Simulation summary

Crystal  Symmetry  Method  Theoretical direct band gap [eV]
TiLi<sub>2</sub>Ag<sub>2</sub>S<sub>4</sub>  I-42m, No. 121  DFT (LDA)  1.952